| Crystal | Theory | Remark | Result |
|---|---|---|---|
| amorphous Hf₀.₆₆La₀.₂₈Al₀.₀₆OxNy (N/(N+O) = 0.41) | r2SCAN with HSE06's shift | a learned potential made the glass | calculated Tauc gap energy ET 3.31 eV; index of refraction (n) for 633 nm light 2.350 |
| amorphous HfO₂-MgO (25 mol% MgO, balance HfO₂) | r2SCAN+rVV10 | a learned potential made the glass | gravimetric density 8.394 g cm⁻³; elastic modulus (E) 145 GPa; avg. CN of cations 6.06; average bond distance 2.091 Å; E_form -3.58 eV per atom |
| amorphous Ge₄₇Sb₁₉Se₃₄ | r2SCAN with HSE06's shift | a learned potential made the glass | index of refraction (n) for 1550 nm light 4.130 |
| amorphous Si₀.₇₈Ca₀.₂₂OxNy (N/(N+O) = 0.25) | r2SCAN+rVV10 | a learned potential made the glass | gravimetric density 2.718 g cm⁻³; elastic modulus (E) 107 GPa; avg. CN of cations 4.44; average bond distance 1.894 Å; E_form -2.55 eV per atom |
| amorphous Hf89Al11 oxynitride with 43% N | r2SCAN | a learned potential made the glass | static dielectric constant ε0 21.4 |
| amorphous Ge16Te42Se29S13 | r2SCAN with HSE06's shift | a learned potential made the glass | index of refraction (n) for 1550 nm light 3.422 |
| amorphous B₂₄Fe₇₀Zr₆ | r2SCAN | a learned potential made the glass | gravimetric density 7.204 g cm⁻³; average coordination number Z 12.1; average bond distance 2.488 Å; E_form -0.0261 eV per atom |
| amorphous Si₀.₇₈Zr₀.₂₂O₂ | r2SCAN with HSE06's shift | a learned potential made the glass | calculated Tauc gap energy ET 5.81 eV; index of refraction (n) for 633 nm light 1.600 |
| amorphous Si₀.₉₁H₀.₀₉ (2.249 g/cc) | r2SCAN+rVV10 | a learned potential made the glass | elastic modulus (E) 105 GPa; average coordination number Z 4.00; average bond distance 2.350 Å; E_form 0.251 eV per atom; p 0.84 GPa |
| amorphous Sn₀.₇₇Zr₀.₂₃O₂ | r2SCAN | a learned potential made the glass | static dielectric constant ε0 16.4 |
| amorphous HfO₂-SiO₂-MgO (35 mol% SiO₂ and 8 mol% MgO, balance HfO₂) | r2SCAN | a learned potential made the glass | static dielectric constant ε0 11.0 |
| amorphous Si52C38O10 at 2.305 g/cm³ | r2SCAN+rVV10 | a learned potential made the glass | elastic modulus (E) 151 GPa; average bond distance 1.937 Å; E_form -0.142 eV per atom; p -8.6 GPa |
| amorphous Ge₂₉Se₁₆Si₂₄Te₃₁ | r2SCAN+rVV10 | a learned potential made the glass | gravimetric density 4.600 g cm⁻³; elastic modulus (E) 34.9 GPa; average coordination number Z 3.05; average bond distance 2.509 Å; E_form -0.0189 eV per atom |
| amorphous Ta62Ba38 oxide | r2SCAN | a learned potential made the glass | static dielectric constant ε0 14.2 |
| amorphous Zr89Hf11 oxide | r2SCAN with HSE06's shift | a learned potential made the glass | calculated Tauc gap energy ET 5.02 eV; index of refraction (n) for 633 nm light 2.196 |
| amorphous C–H (50 at.% C and 50 at.% H, 2.050 g/cc) | r2SCAN with HSE06's shift | a learned potential made the glass; this method failed a lab check: refractive index | index of refraction (n) for 633 nm light 2.267 |
| amorphous Sn₀.₈Ga₀.₁In₀.₁O₁.₉ | r2SCAN+rVV10 | a learned potential made the glass | gravimetric density 6.473 g cm⁻³; elastic modulus (E) 129 GPa; avg. CN of cations 5.76; average bond distance 2.060 Å; E_form -1.77 eV per atom |
| amorphous Ge50In14Te36 | r2SCAN | a learned potential made the glass | static dielectric constant ε0 27.5 |
| amorphous SnO₂-ZnO-Ga₂O₃ (25.8 mol% ZnO and 3.1 mol% Ga₂O₃, balance SnO₂) | r2SCAN with HSE06's shift | a learned potential made the glass | index of refraction (n) for 633 nm light 2.085 |
| amorphous Si87Al8B5 oxynitride with 46% N | r2SCAN | a learned potential made the glass | static dielectric constant ε0 6.27 |
| amorphous Ga₂₀Ge₃₇S₃₀Te₁₃ | r2SCAN with HSE06's shift | a learned potential made the glass | index of refraction (n) for 1550 nm light 3.553 |
| amorphous Si₀.₈B₀.₂OxNy (N/(N+O) = 0.26) | r2SCAN+rVV10 | a learned potential made the glass | gravimetric density 2.308 g cm⁻³; elastic modulus (E) 88.3 GPa; avg. CN of cations 3.77; average bond distance 1.620 Å; E_form -2.32 eV per atom |
| amorphous Si78H22 at 2.163 g/cm³ | r2SCAN | a learned potential made the glass | static dielectric constant ε0 15.1 |
| amorphous Fe₇₄Si₁₆Ta₁₀ | r2SCAN | a learned potential made the glass | gravimetric density 8.496 g cm⁻³; average coordination number Z 12.5; average bond distance 2.614 Å; E_form -0.0321 eV per atom |